We ran BEEF-vdW on a neutral Pt-on-Al antisite in CaPtAl (space group Pbcm) (24-atom cell) and found that its density of electronic states g(E) within roughly 0.4 eV on either side of the Fermi level is 0.436 states/eV per atom.

We ran HSE06+D3 on a two-dimensional structure of GaInSTe (space group R3m, No. 160) (number of layers: 2) and found that its average electron effective mass is 0.19 m_e.

We ran r2SCAN meta-GGA on Fe4Pt2Pd2GaSi2Ge (space group I4mm) and found that its heat of formation is -0.32 eV atom⁻¹.

We ran r2SCAN+rVV10 on PbNb5Ta3 (space group Imm2, No. 44) (remark: doubtful: the cells may differ in a second way, such as a distortion that only some of them made, so their differences needn't come from the stated change) and found that its density of electronic states g(E) within roughly 0.4 eV on either side of the Fermi level is 0.863 states/eV per atom and its enthalpy of mixing ΔH_mix from the I4/mmm end members Nb8Pb and Ta8Pb is -1.962 meV atom⁻¹.